Simulation summary

crystal, space group, method, g(E_F) [per eV per atom]
Cu1 Hf1 Sn1, "P63mc, No. 186", r2SCAN, 0.33
Ba12 In1 Sr3, "P4/mmm, No. 123", r2SCAN, 0.54